CH$_2$CO* → CH$_2$C* + O* on Ir(211) | harmonic transition-state theory on RPBE//rev-vdW-DF2 | 200 °C forward rate constant, log10(k/s⁻¹) 0.6 | 300 °C forward rate constant, log10(k/s⁻¹) 2.5 | 400 °C forward rate constant, log10(k/s⁻¹) 3.8 | log10 k$_b$ (s⁻¹ per site, unit coverages) at 300 °C 0.5 | log₁₀ of the surface reaction probability per collision from the gas phase at 300 °C -1.2
an adlayer of atomic O on Sc/Si-terminated ScSi(010) (axes c < a < b), 1.16 nm² cell | rev-vdW-DF2 (remark: not checked against measurements; lies above a mixture of thinner and denser layers in rev-vdW-DF2; the program warned about an electronic state) | average formation energy per adsorbate at a coverage of 5.2 nm⁻², relative to gas-phase O$_2$ -4.14 eV | average formation energy per adsorbate at a coverage of 6.9 nm⁻², relative to gas-phase O$_2$ -4.19 eV
the aqueous equilibrium C6H10N3O2⁺ ⇌ C6H9N3O2 + H⁺, ligand, in any protonation state: L-histidinate | ωB97M-V/SMD//B3LYP-D4 with 12 explicit outer waters plus a DLPNO-CCSD(T) correction found without them (remark: the method's mean absolute error on like measurements is 1.0 log units) | pKa (25 °C) 6.0
dissociation of adsorbed RuCl2(CO)3 into adsorbed RuCl(CO)3 and adsorbed Cl on the Ru/Si-terminated (110) surface of CsCl-type RuSi | RPBE//rev-vdW-DF2 (remark: this method puts whole depositions too far uphill) | energy change of the surface reaction, each species adsorbed on its own -0.24 eV
reaction Ru(acac)3* → Ru(acac)2* + acac* on Al-terminated RuAl(100), acac: acetylacetonate | rev-vdW-DF2 (remark: this method puts whole depositions too far uphill) | energy change of the surface reaction, each species adsorbed on its own -4.33 eV
amorphous phase of In-Ga-Zn-O with 1:3:2 cation stoichiometry, H atom (neighbours Ga at 1.55 Å (which has 3 O); nearest O at 2.49 and 2.52 Å) at an O vacancy holding one H (charge -1; as H on metal; the missing O was bonded to 2 Ga and 1 Zn; nearest metals Zn at 1.2 Å, Ga at 1.8 Å, Ga at 2.2 Å, Zn at 3.1 Å and Zn at 3.6 Å) | HSE06 on r²SCAN geometries (remark: such values missed their lab check, which had only other elements; a learned potential made the glass; metals trap two of the electrons, and in HSE06 such forms are almost never as stable as charge +1; includes a lasting rearrangement of the glass) | ²H C_Q 0.077 MHz | electric field gradient asymmetry parameter 0.10
hydrogen interstitial in low-density a-InGaZnO$_4$ with a density of 5.53 g cm⁻³, Fermi level at the conduction band edge, relative to ½H$_2$ | r²SCAN (remark: a learned potential made the glass; not checked against measurements) | σ of the defect formation energy E^f over all sampled sites for q = +1 0.24 eV | formation energy standard deviation across sites (charge -1, -1 state restricted to the hydride) 0.30 eV
W(100) without adsorbates, one impact of a neutral 25 eV He atom, incident along the normal, on a line that passes 1.87 Å from W at the top and 1.94 Å from W at the top, slab at 0 K, at the moment of the greatest force on the projectile | PBEsol on r²SCAN geometries (remark: not checked against measurements; one trajectory, not a mean) | potential energy V (zero for the slab at rest with the projectile far away) 22.71 eV
wurtzite AlN with Sc on 27.1% of the cation sites, stress-free, one quasi-random Al35Sc13N48 cell, uniform polarization reversal through the layered hexagonal structure | r²SCAN (remark: the same calculation in r2SCAN+rVV10 missed its lab check; real films switch at far lower fields) | theoretical intrinsic coercivity from the steepest slope of the polarization-reversal path, forward 17.3 MV/cm | intrinsic coercive field for backward switching, from the steepest slope of the energy path 16.8 MV/cm
single Cu adatom at an A-type step on Cu(111) with W in every other edge site | PBEsol (remark: the same calculation in r2SCAN+rVV10 missed its lab check on barriers; the added element's arrangement is assumed) | diffusion barrier for hops on the terrace above the step 0.103 eV | hop barrier for an adatom attached at the step's foot, moving along the step 0.441 eV | step-descent barrier by hopping, from the upper step edge 0.279 eV | saddle-point energy for hopping down the step relative to the terrace-diffusion saddle point -0.178 eV | E$_a$ for step descent by exchange (initial state at the upper step edge) 0.132 eV | Ehrlich-Schwoebel (ES) barrier, exchange mechanism, as descent saddle minus terrace saddle -0.325 eV
uncovered (0001) face of ruthenium, surface Ru atom (bonded to 9 Ru, and to N of the adsorbate; 0.1 Å above the adsorbate-free surface's top heavy atom) beside intact adsorbed NEt3, surface coverage 0.99 nm⁻² | r²SCAN+rVV10 | minimum bond distance r$_{min}$(Ru–Ru) 2.64 Å | longest Ru–Ru bond 2.73 Å | Ru–N bond length to the adsorbate 2.38 Å
nitrogen substituting for oxygen in amorphous gallium zinc oxide with Ga:Zn = 1:5, site-averaged, E$_F$ at the CBM, relative to ½N$_2$ and ½O$_2$ | r²SCAN (remark: a learned potential made the glass; not checked against measurements, and a related check on crystals missed; a single hole may be bound too weakly) | formation energy in charge state 0 4.42 eV
reactant complex of the gas-phase reaction CH3C(O)OH + SiF(OSiH3)3 → HF + Si(OSiH3)3(OC(O)(CH3)), singlet; second reactant: a molecular model of a fluoride; surface modeled: silica | ωB97X-D3(BJ) | Si-O bond distance (bond that forms during the reaction) 3.14 Å | Mayer bond index of the Si-O bond that the reaction creates 0.04
MgCu2-type SrAl2 (Fd-3m), r2SCAN structure | r²SCAN + Boltzmann transport with a constant mean free path (remark: this method missed its lab check) | apparent Hall density at T = 295 K based on the magnitude of the average R$_H$ 1.55 ×10²² cm⁻³ | μ$_{Hall}$/ℓ (T = 295 K, MFP ℓ in nm) 3.03 cm2/V·s
SiCl3N(C(CH3)(NCH3))(CH3) adsorbed on Ni/Si-terminated NiSi(111) | rev-vdW-DF2 (remark: this method missed its lab check on binding energies; a lower, chelated state may have been missed) | adsorption Gibbs free energy ΔG$_{ads}$(T, p) at T = 200 °C and p = 10 Pa, harmonic approximation 0.39 eV | adsorption Gibbs free energy ΔG$_{ads}$(T, p) at T = 300 °C and p = 10 Pa, harmonic approximation 0.72 eV | adsorption Gibbs free energy ΔG$_{ads}$(T, p) at T = 400 °C and p = 10 Pa, harmonic approximation 1.05 eV
atomic B adlayer on Co(0001), lateral cell area: 0.85 nm² | r²SCAN+rVV10//rev-vdW-DF2 (remark: not checked against measurements; the surface itself rearranges; its magnetic state may differ from rev-vdW-DF2's) | mean energy of formation per adsorbate from BH$_3$(g) and H$_2$(g) at 23.5 per nm² -1.05 eV
gaseous MoCl(CO)2⁺, triplet, cation of: dicarbonylchloromolybdenum | PBE0-D3(BJ)//ωB97X-D3(BJ) (remark: a ground state's spin is unsure) | E$_{el}$(quintet) − E$_{el}$(triplet) 0.24 eV
N⁺ + P + 2e⁻ channel in the electron ionization of gas-phase PN, parent molecule: phosphorus mononitride | CCSD(T)//ωB97X-D3(BJ) (remark: not checked against measurements) | thermochemical reaction threshold ΔE(0 K) 20.57 eV
dissociative ionization of gaseous WO$_2$F$_2$ into WO$_2$F + F⁺ + 2 e⁻ by electron impact | PBE0-D3(BJ)//ωB97X-D3(BJ) (remark: not checked against measurements) | thermochemical reaction threshold ΔE(0 K) 23.40 eV
gas-phase dissociative electron attachment e⁻ + nBuNH2 → CH3CH2CH2CHNH2 + H⁻, parent molecule: butylamine | r²SCAN-D4//ωB97X-D3(BJ) (remark: not checked against measurements) | thermochemical reaction threshold ΔE(0 K) 2.98 eV
TiO$_2$:Hf (α-PbO$_2$ structure, 5 Hf_Ti in the 8-f.u. cell), SG P1, 1 SQS cell, unstressed | r²SCAN+rVV10 (remark: not checked against measurements; the α-PbO2-type cell's phonons weren't tested) | smallest of the lattice parameters a, b and c 4.792 Å | second-longest lattice constant 5.065 Å | maximum lattice parameter 5.636 Å | volume per formula unit 34.20 Å³ | greatest distance of any atom from its ideal site 0.23 Å
N$_2$ adsorbed on the Pt (111) facet | optB88-vdW//rev-vdW-DF2 (remark: the same calculation in rev-vdW-DF2 missed its lab check) | adsorption energy E$_{ads}$ (negative = bound) -0.28 eV | formation energy referenced to gas-phase NH$_3$ and H$_2$ 1.27 eV
SrTiO$_3$ glass, reaction Ti-O + H2O → Ti-OH + H-O of one molecule with one Ti-O bond, for cleavage of one typical 1.87 Å bond between the Ti under attack (bound to 4 O) and the departing O (bound to 2 Ti and 2 Sr, at 89°, 91° and 136° to that bond) | r²SCAN+rVV10 (remark: barely checked against measurements; a learned potential made the glass; other bonds change too; probably about 0.2 eV too low, to judge by coupled cluster on molecules; the search is unsure in glasses with a metal; includes the molecule's move from another atom, where it may react more easily; leaves out any barrier to the bond's final parting; a higher saddle may lie on the way) | activation energy relative to the molecule's lowest-energy state next to the bond 0.39 eV
otherwise H-saturated Si(110) surface, band of the Ge-H stretch of GeH3 bonded to Si (mixed with the Si-H stretch of SiH bonded to three Si; one mode per cell) at the reacting site before the step GeH3* → GeH* + H2(g) (at two bonded surface atoms (Si-GeH3 and Si-H)), A$_{cell}$ = 1.3 nm² | PBEsol (remark: not checked against measurements) | IR intensity per cell with the field normal to the surface 2.0 km/mol